DFT results

LAK ΔSCF on r2SCAN geometries gives an In atom (with a share of the trapped electrons; neighbours O at 2.14, 2.22, 2.24, 2.41 and 2.47 Å; nearest metal Zn at 2.61 Å; 2.01 Å from the defect) at an O vacancy holding one H (charge -1; as H on metal; the missing O was bonded to 3 In and 1 Zn; nearest metals Zn at 1.7 Å, In at 2.0 Å, In at 2.3 Å, In at 2.3 Å and Zn at 3.0 Å) in amorphous InGaZnO4 (remark: not checked against measurements; a learned potential made the glass; it may ionize in a larger cell; metals trap two of the electrons, and in HSE06 such forms are almost never as stable as charge +1; without the cell's charged background, about 0.2 eV higher per unit of positive charge) a core-level In 3d binding-energy shift (relative to its element's mean in the defect-free film) of -0.78 eV.
HSE06 on r2SCAN+rVV10 geometries predicts that a substrate-free Hf0.5Zr0.5O2 film with a thickness of 3 cation layers, cut parallel to the (111) plane of the polar Pca21 crystal (spontaneous polarization along c, Hf/Zr/Hf/Zr plane sequence, 4 H2O/45 Å² adsorbed on each face, 1 H⁺/45 Å² shifted from the + face to the − face) (remark: not checked against measurements) has a surface energy (mean of both faces, relative to the crystal and free H2O at 0 K) of -0.20 J/m², an energy relative to the bulk monoclinic (P21/c) phase and free H2O at 0 K of -25.5 meV per cation, an energy of the crystal that it was cut from relative to the bulk monoclinic (P21/c) phase of 66.5 meV per cation and an energy change from the bare film (per cell, taking up H2O, negative if favorable) of -8.095 eV.
r2SCAN molecular dynamics predicts that the recoil ejection of Cl from the surface of (101) surface of α-cristobalite (SiO2) with 4.9 Cl nm⁻² (topmost Cl, bonded to 1 surface Si atom, initial velocity along the outward normal, 1.63 nm² supercell, T = 0 K) (remark: not checked against measurements) has an outward kinetic energy left to the Cl once it has escaped (estimated after a recoil of 5.918 eV) of 0.07 eV, an outward kinetic energy left to the Cl once it has escaped (estimated after a recoil of 6.243 eV) of 0.43 eV and an outward kinetic energy left to the Cl once it has escaped (estimated after a recoil of 7.322 eV) of 1.52 eV.
RPBE//rev-vdW-DF2 gives the reaction AlH2(iPr-amd)* → AlH2* + iPr-amd* on Al-terminated θ-CuAl2(001) (iPr-amd: N,N'-diisopropylacetamidinate) (remark: the barrier may be too low, as DFT didn't follow the whole path; DFT didn't follow the whole path; the reactant is unbound in this method, so this means little) an activation barrier from the adsorbed reactant of 0.53 eV.
DFT (r2SCAN) gives the (311) twin boundary in rutile SnO2 (remark: not checked against measurements; the cut leaves faces that lie above the crystal's plain ones) a work of separation of 2.63 J/m².
hybrid DFT (HSE06) gives the in-layer B interstitial defect in free-standing ML 2H-WS2 (remark: the same atoms are lower as another defect; such sites, shapes and spins missed their lab check) a net spin moment (charge +1) of 0.0 μB, a distance from the B atom to its nearest neighbour, S (charge +1) of 1.72 Å, a Bader charge of the B atom (charge +1) of 0.79 e, a net spin moment (charge 0) of 1 μB, a distance from the B atom to its nearest neighbour, S (charge 0) of 1.82 Å and a Bader charge of the B atom (charge 0) of 0.90 e.
r2SCAN + Boltzmann transport with a constant mean free path gives monoclinic Ni3ZnB2 (C2/m) (r2SCAN-optimized geometry with lattice parameters b < c < a) (remark: this method missed its lab check; the bands' parts of the mean Hall coefficient nearly cancel, so unequal scattering could change even its sign) an apparent carrier density from the size of the mean Hall coefficient at 295 K of 29.1 ×10²² cm⁻³ and a Hall mobility at 295 K per nm of mean free path of 0.148 cm²/(V s).
HISS gives Ga on As's site near the interface of pseudomorphic Al0.25Ga0.75As on GaAs(001) (4.9 Å into the Al0.25Ga0.75As from interface 1, at a site bonded to 1 Al + 3 Ga) (remark: one site in one model; the same calculation in HSE06 missed its lab check) a transition level above valence band of GaAs (+1/0) of 0.04 eV, a transition level above valence band of GaAs (0/-1) of 0.55 eV and a transition level above valence band of GaAs (-1/-2) of 0.90 eV.
HSE06 ΔSCF on r2SCAN geometries predicts that N on O's site next to interstitial Zn in wurtzite ZnO (P63mc) (charge +1, atom: Zn with 4 O at 1.92 to 2.32 Å, 1 N at 2.03 Å and 5 Zn at 2.42 to 2.72 Å, part of the defect) (remark: such values missed their lab check, which had only other elements) has a core-level Zn 2p binding-energy shift (relative to the perfect crystal) of 1.38 eV.
RPBE//rev-vdW-DF2 predicts that CCHCHCHC on Al/Rh-terminated RhAl(110) (remark: the same calculation in rev-vdW-DF2 missed its lab check) has a formation energy (against CH4(g) and H2(g)) of 7.86 eV.
r2SCAN+rVV10 gives BCl3 adsorbate on Si(111) with a complete Si–H termination layer (non-dissociative adsorption, θ = 0.87 nm⁻²) a deformation energy of the surface of 0.00 eV, a deformation energy of the adsorbate of 0.00 eV, an interaction energy of the deformed adsorbate and surface of -0.24 eV, a nonlocal dispersion term of the adsorption energy of -0.20 eV, a zero-point energy change on adsorption of 0.01 eV and a highest harmonic wavenumber of the adsorbate of 944 cm-1.
rev-vdW-DF2 gives a (201)-oriented cubic PdAl surface (P2_13) (outer planes as cut: Pd/Pd/Pd/Pd at depths of 0.0/0.2/0.6/0.8 Å) (remark: not checked against measurements) a work function of 4.57 eV.
ωB97M-V/SMD//B3LYP-D4 with 12 explicit outer waters plus a DLPNO-CCSD(T) correction found without them gives the aqueous equilibrium [CrO3F]⁻ + HF ⇌ [CrO2F2(OH)]⁻ (remark: not checked against measurements, and ωB97M-V/SMD's mean absolute error on binding constants is 1.8 log units; a large T1 diagnostic) a log10 of the equilibrium constant at 25 °C of -13.9.
optB88-vdW//rev-vdW-DF2 predicts that CH3C(CH2)CH2 adsorbed on Al-terminated RuAl(100) precovered with 1.9 tmm per nm² (1.07 nm² cell, tmm: trimethylenemethane) (remark: the same calculation in rev-vdW-DF2 missed its lab check on clean surfaces) has a formation energy (against CH4(g) and H2(g)) of 2.29 eV and a change in adsorption energy from the clean surface (positive if weaker) of -0.04 eV.
ωB97X-D3(BJ) gives gaseous ScCl2I⁻ (doublet, anion of: dichloroiodoscandium) a harmonic wavenumber (mode 1 of 6 in ascending order) of 60 cm-1, a harmonic wavenumber (mode 2 of 6 in ascending order) of 74 cm-1, a harmonic wavenumber (mode 3 of 6 in ascending order) of 77 cm-1, a harmonic wavenumber (mode 4 of 6 in ascending order) of 201 cm-1, a harmonic wavenumber (mode 5 of 6 in ascending order) of 344 cm-1 and a harmonic wavenumber (mode 6 of 6 in ascending order) of 387 cm-1.
ωB97M-V//ωB97X-D3(BJ) predicts that the gas-phase dissociative electron attachment e⁻ + SnH2(PMe3) → SnH(PMe3) + H⁻ (remark: not checked against measurements) has a thermochemical threshold energy at 0 K of 1.95 eV.
r2SCAN ΔSCF on HSE06 geometries predicts that an Al atom (bonded to 4 O at 1.70 to 1.85 Å; 2.9 Å from the defect's centre; 3.1 Å into the amorphous Al2O3 from the interface) at an O vacancy with added H (charge +3; 1.9 Å into the amorphous Al2O3 from the interface) in a stack of all-amorphous Al2O3-on-SiO2 stack (remark: atoms' shifts narrowly missed their lab check; one small model of the interface; includes a wider rearrangement of the stack; atoms move off their sites; the passivant doesn't stay bonded at the defect; the frozen core made Al's shifts 12% off in test molecules) has a core-level Al 2p binding-energy shift (relative to the same atom without the defect) of 1.59 eV.
r2SCAN+rVV10 predicts that rock-salt GaN doped with 41.7 at.% Y (cation basis) (zero stress, one Ga28Y20N48 special quasirandom structure (SQS)) has a mean Bader charge of Ga of 1.58 e, a mean Bader charge of Y of 2.01 e and a mean Bader charge of N of -1.76 e.
DFT (r2SCAN) predicts that an O atom (bonded to 2 In and 1 Zn; 2.81 Å from the defect) at an O vacancy holding one H (charge +1; as H on metal; the missing O was bonded to 1 In, 1 Ga and 1 Zn; nearest metals Ga at 1.8 Å, Zn at 1.9 Å, In at 2.2 Å, In at 3.5 Å and Ga at 3.5 Å) in amorphous mixed oxide of indium, gallium and zinc in the atomic proportions 2:1:2 (remark: such values missed their lab check; a learned potential made the glass) has a quadrupole coupling C_Q of ¹⁷O of 4.72 MHz and a field-gradient asymmetry η of 0.37.
rev-vdW-DF2 gives an ordered monolayer of the alcohol C10H5F17O (R-OH → RO* + H*, R = 1H,1H,2H,2H-perfluorodecyl, H* on a surface anion) on bare monoclinic HfO2(-111) substrate (2.29 molecules/nm², 1 per cell) (remark: this kind of calculation missed its lab check; such tilts were far too large) a tilt of the tails from the surface normal of 54 degrees.
CCSD(T)//ωB97X-D3(BJ) gives the gas-phase dissociative electron attachment e⁻ + MoOCl(OMe) → MoCl(OMe) + O⁻ (remark: not checked against measurements; some of this molecule's thresholds have a large triples correction) a thermochemical threshold energy at 0 K of 5.44 eV.
a collision-limit estimate on ωB97M-V//PBE0-D3(BJ) predicts that the gas-phase reaction Mg(triaz)2 → Mg(triaz) + triaz (triaz: 1,3-diisopropyltriazenido) (remark: not checked against measurements) has a log10 of an upper bound on the high-pressure rate constant in s⁻¹ (200 °C) of -27.3, a log10 of an upper bound on the high-pressure rate constant in s⁻¹ (300 °C) of -18.8 and a log10 of an upper bound on the high-pressure rate constant in s⁻¹ (400 °C) of -12.8.
RPBE on rescaled r2SCAN geometries gives a freestanding (100) thin film (t = 0.77 nm) of orthorhombic nickel monosilicide (NiSi) (Pnma) (12 atomic layers thick, terminated on each side by Si 0.87 Å above the next Ni plane before relaxation, current in the [010] direction at 300 K) (remark: not checked against measurements) a ballistic conductance per width (Fermi level shifted by -0.2 eV) of 7.88 G₀/nm, a ballistic conductance per width (Fermi level shifted by -0.1 eV) of 7.02 G₀/nm, a ballistic conductance per width (Fermi level shifted by +0.1 eV) of 5.95 G₀/nm and a ballistic conductance per width (Fermi level shifted by +0.2 eV) of 5.73 G₀/nm.
DFT (r2SCAN) gives interstitial H in a TaC(001)/m-HfO2(001)/TaC(001) stack (N = 7.5×10¹³ cm⁻², inside the electrode at 3.8 Å from interface 2) (remark: one site in one model; only its sign was checked against measurements) a shift of the electron barrier (positive if the effective work function rises) of 0.01 eV.
DFT (r2SCAN) gives fcc Ir Σ7 (321)[-111] symmetrical tilt boundary containing P (1 solute atom per 0.83 nm²) (remark: only its sign was checked against measurements) a Rice-Wang change in the work of separation per solute atom (negative if embrittling) (solute at its most stable site on either fracture surface) of -1.84 eV and a change in the work of separation per area (solute at its most stable site on either fracture surface) of -0.36 J/m².
HSE06 on r2SCAN geometries gives an O atom (neighbours Zn at 1.96 Å (which has 5 O), In at 2.06 Å (4 O), In at 2.10 Å (6 O); 3.04 Å from the defect) at an O vacancy holding one H (charge 0; as H on metal; the missing O was bonded to 2 In and 1 Ga; nearest metals Zn at 1.7 Å, Ga at 1.9 Å, In at 2.4 Å, In at 2.5 Å and In at 3.8 Å) in amorphous mixed oxide of indium, gallium and zinc in the atomic proportions 1:2:1 (remark: a learned potential made the glass; it may ionize in a larger cell; this form is never the stable one in HSE06) a net s spin on the atom (in its PAW sphere) of 0.002 electrons and a net p spin on the atom (in its PAW sphere) of 0.028 electrons.
binary-encounter-Bethe (BEB) theory on Hartree-Fock orbitals with an ωB97M-V threshold predicts that gaseous InMe2(iBu) (name: isobutyldimethylindium) (remark: not checked against measurements) has a total electron-impact ionization cross section at 10 eV of 0.319 Å², a total electron-impact ionization cross section at 12 eV of 0.993 Å², a total electron-impact ionization cross section at 15 eV of 2.78 Å², a total electron-impact ionization cross section at 20 eV of 7.48 Å², a total electron-impact ionization cross section at 30 eV of 14.1 Å² and a total electron-impact ionization cross section at 50 eV of 19.8 Å².
transition-state theory on optB88-vdW//r2SCAN+rVV10 (no better than guessing on published processes) predicts that the initial uptake of dicarbonyl(methylcyclopentadienyl)(nitrosyl)molybdenum after the inhibitor (dimethylamino)trimethylsilane (100 Pa; a layer with a one-molecule gap in each cell wherever it stays) on bare W(110) versus amorphous Si3N4 with surface densities of 4.3 nm⁻² NH2 and 4.3 nm⁻² NH (p_precursor = 10 Pa) (remark: r2SCAN+rVV10 missed its lab check on sticking probabilities; first steps on ideal surfaces, not a film's selectivity; one patch of a glass that a learned potential made; the slab has a lower form; this approach missed its lab check on selectivity; uptake on W(110) may be too high) has a log10 of the uptake rate on W(110) over that on Si3N4 (150 °C) of 9.8, a log10 of the uptake rate on W(110) over that on Si3N4 (250 °C) of 9.0 and a log10 of the uptake rate on W(110) over that on Si3N4 (350 °C) of 8.4.
r2SCAN+rVV10 predicts that O/Al(100) with 0.8 O atoms nm⁻² adsorbed on the originally clean surface (periodic surface cell, 1.27 nm² in area) (remark: a rebuilt layer, which a real surface needn't reach; this method missed its lab check on level shifts) has a work function of 4.28 eV and a change in work function from the unmodified surface of -0.14 eV.
B3LYP-D4/C-PCM with no outer waters gives [Co(C6H4N3)(H2O)5]⁺ in aqueous solution (octahedral, quartet, ligand bound by 1 ring N; ligand, in any protonation state: benzotriazole) a highest harmonic wavenumber of 3827 cm-1.
PBE0-D3(BJ)//ωB97X-D3(BJ) gives the gas-phase dissociative electron attachment e⁻ + SiH3(OPh) → SiH3⁻ + OPh (remark: not checked against measurements) a thermochemical threshold energy at 0 K of 2.40 eV.
rev-vdW-DF2 predicts that CH2NCH2* → CH2N* + CH2* on Si-terminated NiSi2(111) has a N-C distance in the transition state (breaking bond) of 2.21 Å, a magnitude of the transition state's imaginary frequency (rigid slab) of 301 cm-1, a net Bader charge on the adsorbate in the transition state of -1.22 e and a zero-point correction to the forward barrier of -0.12 eV.